compound, case, method, remark, reaction barrier with respect to the adsorbed initial state [eV], relative energy of the TS (separated reactants = 0) [eV], reverse barrier from the adsorbed products [eV], "overall barrier height including desorption, max(Ej − Ei) over all states i and later states j [eV]"
"SiO₂(101) (α-cristobalite, 4.9 single silanols/nm²)", "reaction O-SiHCl2* + N2O → O-SiCl2(OH)* + N2 (oxidant's insertion; following O-H* + SiHCl3 → O-SiHCl2* + HCl; the grafted Si is bonded to one O of the surface), slab area 1.63 nm² per cell", rev-vdW-DF2//r2SCAN+rVV10, not checked against measurements, 1.91, 1.68, 5.31, 1.91